First-principles data

| Compound | Symmetry | Case | Method | Result |
|---|---|---|---|---|
| calcium oxide | Pm-3m | - | r²SCAN | total energy with respect to the NaCl-type structure 473.3 meV atom⁻¹ |
| magnesium cadmium zinc oxide (MgCd2Zn3O6) | P3m1 | - | PET-MAD-S 1.6 (machine-learned potential) | C44 22.58 GPa; Hill-averaged Poisson ratio 0.388; speed of sound (longitudinal, polycrystalline) 5.348 km/s; polycrystalline transverse sound velocity 2.286 km/s; elastic Debye temperature θ_D 325.8 K |
| ordered GaP0.5Sb0.5 | Pmn21 | - | B1WC | computed smallest direct gap 0.725 eV |
| ZrNb2C2 | R-3m | on the lattice of TaNb2C2 | HSE | near-Fermi-level density of states (DOS, window half-width ≈ 0.2 eV) 0.185 states/eV per atom |
| intermetallic Y3PdZn2 | P-3m1 | - | PET-OMAD-S (machine-learned potential) | formation energy per atom -0.54 eV per atom |
| V4AuAlC2 | P-6m2 | - | r²SCAN | computed band gap E_g 0.00 eV |
| intermetallic NiAg7 | Fm-3m | - | r²SCAN | cell volume per atom 16.4 Å3/atom |
| ordered GaAs0.25P0.25Sb0.5 | I-4 | +1.5% uniaxial strain along [100] | r²SCAN | computed smallest direct gap 0.825 eV |
| titanium molybdenum aluminum carbide (TiMo5Al2C4) | P3m1 | - | GGA-PBEsol | lowest zone-center optical phonon frequency (negative if imaginary) 58.36 cm-1 |
| AuNCO | Cmcm | on the lattice of AgNCO | rVV10 | lowest zone-center optical phonon frequency (negative if imaginary) 45.82 cm-1 |
| EuFeCoP2 | I-4m2 | - | r²SCAN | magnetization M 1.42 μ_B/atom |
| Hf2SiO | P63/mmc | - | PET-OMat-S (machine-learned potential) | lowest zone-center optical phonon frequency (negative if imaginary) 58.02 cm-1 |